Calculated properties

## BaZrSb2O8 [P-3m1]
HLE16 results
average electronic part of the relative permittivity: 3.138
zero-frequency electronic refractive index (directional average): 1.772
signed birefringence (nε − nω): -0.040

## Cd2GeO4 [C2/m]
EV93 results
remark: doubtful
average electronic part of the relative permittivity: 5.151
zero-frequency electronic refractive index (directional average): 2.269

## CsCa4As3 [P4/mmm]
DFT-PBEsol results
remark: doubtful
average electronic part of the relative permittivity: 6.567
zero-frequency electronic refractive index (directional average): 2.563

## Li2HgSiS3Se [Cm]
N12 results
average electronic part of the relative permittivity: 5.623
zero-frequency electronic refractive index (directional average): 2.371

## Li2TaNbO6 [P1]
DFT-PBEsol results
average electronic part of the relative permittivity: 4.029
zero-frequency electronic refractive index (directional average): 2.007

## La2B2O4SeS [Cm]
r²SCAN+D3(BJ) results
average electronic part of the relative permittivity: 3.646
zero-frequency electronic refractive index (directional average): 1.909

## Rb2NbSeBr5 [I4mm]
DFT-r2SCAN results
average electronic part of the relative permittivity: 3.855
zero-frequency electronic refractive index (directional average): 1.963

## NaLi3Cl2I2 [C2]
DFT-r2SCAN results
average electronic part of the relative permittivity: 2.704
zero-frequency electronic refractive index (directional average): 1.644